{"compound": "amorphous InGaZnO4 with a surface OH density of 6.9 nm⁻²", "system": "O atom (bonded to C) of intact adsorbed CO, coverage 0.86 per nm²", "method": "r²SCAN+rVV10", "remark": "one small patch, and a learned potential made the glass; the surface is metastable, as it has a lower form; at best metastable, as a reacted form is lower; a bond of the surface opens", "bond length O-C [Å]": 1.20, "height above the adsorbate-free surface's top heavy atom [Å]": -0.4}
{"compound": "OH-terminated amorphous SiO2 (4.1 OH nm⁻²)", "system": "MoO2Cl2 adsorbed on a full inhibitor layer of trimethoxy(propyl)silane (bound by Si(nPr)(OMe)3 + H* → SiC5H13O2* + CH4O; 2.8 per nm²), less one molecule per cell,, 1.45 nm² cell", "method": "r²SCAN+rVV10", "remark": "not checked against measurements; one patch of a glass that a learned potential made; the slab has a lower form", "molecular adsorption energy (negative if bound) [eV]": -0.84}
{"compound": "monoclinic HfO2", "space_group": "P21/c", "system": "Co on Hf's site, net spin 3 μB at charge +2 and 2 μB at charge +1, in a metastable form at charge +1", "method": "HSE06", "remark": "the same atoms are lower as another defect; the spin is unsure; a real capture probably passes through an excited state; the host also self-traps holes; such barriers missed their lab check, and real ones can be far lower", "classical capture barrier from the configuration-coordinate curves (hole capture at charge +1) [eV]": 0.09}
{"compound": "ruthenium", "space_group": "P6_3/mmc", "system": "Be_Ru at the (10-12) CTB", "method": "r2SCAN", "remark": "not checked against measurements; the reference site may not be converged", "segregation energy (on the tighter site in the fault plane, negative if bound) [eV]": -1.011}
{"compound": "monoclinic zirconia", "space_group": "P2_1/c", "system": "V_Zr center, charge -1, spin 1/2, about C1 symmetry, nucleus: O with 3 Zr at 2.06 to 2.11 Å, 2.89 Å from the atom with the most spin", "method": "DD-PBE0 on HSE06 geometries", "remark": "the state is in doubt", "isotropic ¹⁷O hyperfine coupling a [MHz]": -3.36, "axial ¹⁷O hyperfine coupling b (A∥ = a + 2b) [MHz]": -2.45, "quadrupole coupling eQVzz/h of ¹⁷O [MHz]": 0.71, "net spin on the atom (in its Voronoi cell) [electrons]": 0.013}
{"compound": "clean W(110) surface", "system": "reaction ZrCp(NMe2)3 → C11H22N3Zr* + H* (by C-H scission; ZrCp(NMe2)3 = (cyclopentadienyl)tris(dimethylamido)zirconium) at a full inhibitor layer of aniline (bound by aniline → C6H6N* + ½ H2; 2.0 per nm²), less one molecule per cell,, 1.48 nm² cell, gas at 10 Pa", "method": "transition-state theory on rev-vdW-DF2//r²SCAN+rVV10", "remark": "not checked against measurements; assumes that the H is carried off; with estimated vibrations", "log10 of the net rate per site in s⁻¹, ignoring competing reactions (150 °C)": 4.2, "log10 of the net rate per site in s⁻¹, ignoring competing reactions (250 °C)": 3.2, "log10 of the net rate per site in s⁻¹, ignoring competing reactions (350 °C)": 1.6}
{"compound": "gaseous Rh(PF3)4", "system": "name: tetrakis(trifluorophosphine)rhodium", "method": "r²SCAN-D4//ωB97X-D3(BJ)", "remark": "not checked against measurements", "vertical ionization energy [eV]": 8.04, "adiabatic ionization energy [eV]": 6.94, "vertical electron affinity [eV]": 2.68, "adiabatic electron affinity [eV]": 3.80, "anion vertical detachment energy [eV]": 4.71}
{"compound": "ferroelectric t-PbTiO3(001) (P4mm) between (001)-oriented platinum plates with no voltage across them", "system": "17 cation planes thick, ending in PbO, at -2% biaxial strain, fcc Pt strained to fit the film, abrupt single-domain model", "method": "PBEsol with a finer k-mesh on r²SCAN+rVV10 geometries", "remark": "the same calculation in r2SCAN+rVV10 missed its lab check; includes any change in the interface's bonding", "change in the electron barrier on polarization switching (pointing away from the electrode minus toward it) [eV]": 0.62}